Calculated properties

RuIr$_2$Co$_2$, (0001)-oriented slab, about 10 Å thick (on the ordered crystal's own axes), with Ag for the outermost Ir by DFT-PBEsol (remark: doubtful) → magnetization M 0.49 μ_B/atom
Mn$_3$B$_4$ (space group C2/m, #12) by HISS → magnetization M 1.25 μ_B/atom